DFT results

Formula  Space group  Functional  Conduction-band effective mass [m_0]
KBaCoH6  F-43m  DFT (r2SCAN)  1.10